Calculated properties

r2SCAN+rVV10 gives Mo-site K in 3R-molybdenum disulfide (#160) (remark: this charge state isn't settled) a Bader charge of the K atom (defect charge -1) of 0.65 e.